Computed values

At the GGA-PBEsol level, K2Ca2BiAs (P4mm) (-0.75% biaxial strain in the (001) plane) shows a V/N of 36 A^3/atom. At the HSE level, Ag$_{2}$Au$_{3}$Zn (No. 123) (using the Ag$_{2}$Pd$_{3}$Zn cell parameters) (remark: without LO-TO splitting) shows a maximum zone-center phonon frequency (no LO-TO splitting) of 199 cm⁻¹.